Calculated properties

rhombohedral Ca2Mg2Cu in R-3m by SevenNet-0 (machine-learned potential) => B0 33 GPa
Hf4TiCN4 in I4/m, neutral N interstitial, 30-atom cell by HSE06 => average DOS within approximately ±0.4 eV of the Fermi level 0.275 states/eV per atom
tetragonal Ge2C in I41/amd, (110) surface plane, film 3.7 angstroms in thickness by rMS-RPBEl => work function φ 4.64 eV
monoclinic MgGa2GeO6 in C2/c, (010) surface plane, film 10.4 angstroms in thickness by PBEsol => CBM depth below vacuum 5.63 eV
Ba2NiSbO6 in I4/mmm, Rb substituting for Ba, 1 in 6 by r2SCAN => unit-cell edge length a 5.648 Å, lattice constant c 8.003 Å, ⟨d⟩ from the doped site to its 12 NNs 2.864 Å, relative change in volume per atom -1.067 %
tetragonal Mg12PdIn3 in P4/mmm by PBEsol => average DOS within approximately ±0.4 eV of the Fermi level 0.389 states/eV per atom
monoclinic ordered Sr0.5Ca0.5O3 in C2 by r2SCAN => energy of mixing ΔE_mix (reference states: SrO3 and CaO3, both in space group Aea2) 0.237 meV/atom
orthorhombic IrPdGe2 in Pmn21, (010) surface plane, film 11.1 angstroms in thickness by PBEsol => specific surface energy 2.06 J m-2
Pb2Cd6Se4Te3S in Fmm2 by WC (remark: doubtful: it includes the strain energy of another functional's geometry) => formation enthalpy -0.40 eV per atom
tetragonal RuIr5Ga4 in P4/mmm, (110) surface plane, film 8.0 angstroms in thickness by r2SCAN => average nearest-neighbor distance 2.537 Å, film thickness t from the outermost nuclear positions 6.730 Å, minimum distance between any two atoms 2.431 Å
MgRuAs in Pnma, neutral N interstitial, 24-atom cell by HISS => average DOS within approximately ±0.4 eV of the Fermi level 0.271 states/eV per atom
triclinic V2Mo13 in P-1 by PET-OMAD-S (machine-learned potential) => formation enthalpy -0.06 eV per atom
orthorhombic ScHfPt4Si2 in Amm2 by AM05 => average DOS within approximately ±0.4 eV of the Fermi level 0.338 states/eV per atom
tetragonal Ba2SrFeO6 in I4/m by PBEsol+DMFT => maximum dynamically screened moment of a d shell in the paramagnetic state 2.661 μB, maximum equal-time d-shell moment 2.958 μB
SrGeN2 in P21/c, (001) surface, 10.5 Å film by PBEsol => CBM depth below vacuum 1.86 eV
Nb8Pt in I4/mmm, (110) surface, 13.7 Å film by HSE06 => average DOS within approximately ±0.2 eV of the Fermi level 0.762 states/eV per atom
ZnGa2Po2Te2 in C2 by LDA (remark: doubtful: the gap is so narrow that the bands may be crossed or inverted) => calculated band gap Eg 0.12 eV
trigonal Cd2HgSe2Te in P3m1 by r2SCAN => unit-cell edge length a 4.447 Å, lattice constant c 10.87 Å, theoretical density 6.340 g/cm³, average nearest-neighbor distance 2.694 Å, minimum distance between any two atoms 2.669 Å
cubic MgRuCoGe in F-43m, (110) surface plane, film 14.6 angstroms in thickness by SevenNet-l3i5 (machine-learned potential) => specific surface energy 1.40 J m-2
MnTiF6 in Fm-3m, (001) surface, 7.9 Å film by HSE06 => average nearest-neighbor distance 1.881 Å, film thickness t from the outermost nuclear positions 7.887 Å, minimum distance between any two atoms 1.747 Å
trigonal CaAu2AgZn2 in P-3m1 by r2SCAN => average DOS within approximately ±0.2 eV of the Fermi level 0.345 states/eV per atom
trigonal ordered HfSe1.8Te0.2 in P3m1, Sb on the Se site (SbSe) (site 1 of 9), 1-in-27 replacement by optB88-vdW => average DOS within approximately ±0.4 eV of the Fermi level 0.205 states/eV per atom
cubic NiAg7Al8 in Pm-3m by HSE06 => volume per atom 16.0 Å3/atom
LaZrNbN3 in P21/m by HSE06 => calculated band gap Eg 0.00 eV